First-principles data

formula; space group; theory; log-log slope of magnetic moment versus volume; incompressibility K [GPa]
Au₃MnSb₄Sr₂; P-4m2; r²SCAN+rVV10; 0.32; 68.2